{"compound": "La2ScSn2", "space_group": "Immm", "system": "on the lattice of La2ScGe2", "method": "GGA-PBEsol", "calculated energy band gap [eV]": 0.0}
{"compound": "trigonal InGa2N3", "space_group": "P3m1", "method": "GLLB-SC", "calculated energy band gap [eV]": 1.2}
{"compound": "rhombohedral Ba2Ni", "space_group": "R-3m", "method": "HISS", "calculated energy band gap [eV]": 0.0}
{"compound": "tetragonal Tl2PBi", "space_group": "I-42d", "method": "r2SCAN+D3(BJ)", "calculated energy band gap [eV]": 0.0}